| compound | system | method | remark | in-plane infrared intensity I_x + I_y per cell [km/mol] |
|---|---|---|---|---|
| α-cristobalite SiO2(101) with a single-silanol density of 4.9 nm⁻² | band of the Si-O stretch of OH bonded to Si (one mode per cell) at the reacting site after the step O-H* + GaMe3 → O-GaMe2* + CH4, cell area 1.6 nm² | PBEsol | not checked against measurements; the product may have lower forms; rough, from few k-points | 240 |
| otherwise clean Si(111)-2×2 with adatoms | band of the Ge-H stretch of GeH bonded to three Si (one mode per cell) at the reacting site before the step H* + H* → H2(g) (at an adatom and the nearest rest atom (Si-H and Ge-H)), cell area 1.5 nm² | PBEsol | not checked against measurements; rough, from few k-points | 0.2 |